W4Se5Te3 (space group P3m1, trigonal), +1% uniaxial strain along [1-100]; HSE; calculated smallest direct gap 0.795 eV